Computed values

1. Rh4AuCd3 (P4/mmm): PET-OMat-S (machine-learned potential) bulk modulus 144 GPa
2. C4H9NO2Se (P-1), -0.5% uniaxial strain along [010]: r2SCAN+D3(BJ) maximum distance from Se to its first-shell neighbors 1.468 angstrom, average strain perpendicular to the loading direction 0.181 %
3. Pd5Cu3 (P4/mmm): r2SCAN cell parameter a 2.742 angstrom, lattice parameter c 14.56 angstrom, crystal density 10.96 g cm⁻³, mean NN distance 2.615 angstrom, shortest interatomic distance involving Pd 2.614 angstrom
4. HfZrSe10 (Amm2), -1.2% biaxial strain in the (001) plane: r2SCAN+D3(BJ) calculated E_gap 0.00 eV
5. CeBiTe (P4/nmm), on the lattice of LaBiTe: PBEsol+U+SOC calculated E_gap 0.00 eV
6. CoV (Pm-3m), +1% [110] uniaxial strain, lateral dimensions fixed: PBEsol+DMFT calculated E_gap 0.00 eV
7. Hf5S4Se6 (C2/m): rev-vdW-DF2 enthalpy of formation -1.50 eV atom⁻¹
8. Ge (P43212), +1.5% biaxial strain in the (100) plane: PBEsol median optical transition energy 1.941 eV, total energy per atom referenced to zero strain 3.794 meV atom⁻¹, average in-plane normal stress (+ tensile, − compressive) 1.962 GPa
9. Pu2C3-type Y2C3, +1.6% uniaxial strain parallel to [001]: r2SCAN crystal density 5.022 g cm⁻³, mean NN distance 1.799 angstrom, shortest C–neighbor distance in the first coordination shell 1.330 angstrom, maximum distance from C to its first-shell neighbors 1.338 angstrom, average strain perpendicular to the loading direction -0.295 %; vs measured: Y2C3 (Pu2C3 type, I-43d): density = 5.09 g/cm³ (X-ray density; prepared at 70 kbar, 1300 C, X-ray diffraction)
10. Ti2SiAsTe2 (P-4m2): rVV10 volume 21.8 Å³ per atom
11. Sc2S2Se (Immm), shear strain of +1.5% between the [001] and [100] directions: GLLB-SC calculated E_gap 2.57 eV
12. PuIn2 (Fd-3m): r2SCAN bulk modulus 60 GPa
13. HfZr2Ni4Ge2Si2 (Immm): PET-OMat-S (machine-learned potential) volume 14.7 Å³ per atom
14. Y2ScAlN4 (Cmmm): PBEsol (remark: without LO-TO splitting) maximum zone-center phonon frequency (no LO-TO splitting) 666 cm^-1
15. CsMnRuO6 (P-31m): r2SCAN crystal density 4.343 g cm⁻³, mean NN distance 1.998 angstrom, cell parameter a 5.105 angstrom, lattice parameter c 13.04 angstrom, mean bond length between the Ru site and its 6 nearest neighbours 1.896 angstrom
16. FePt3Co8 (P2/m): r2SCAN net magnetic moment μ 1.63 μB per atom